DFT results

LaPt4Au8 [#139], Ag substituting for Pt, dopant: Ag, 6.25% | r²SCAN | cell parameter a: 9.235 Å | length of lattice vector c: 5.671 Å | average of the 10 shortest interatomic distances from the doping site: 2.803 Å | change in cell volume per atom: 0.203 %
NiCu3Al3(11-20) surface [#160], 5.4 Å thick film | r²SCAN | work function Φ: 4.15 eV
Pb2SeTe [Pmn21], (110) surface, 12.6 Å film | HLE16 | CBM depth below vacuum: 4.34 eV
Pt7AlGe2 [I4/mmm], (100) surface, 4.0 Å film | HSE | computed E_g: 0.00 eV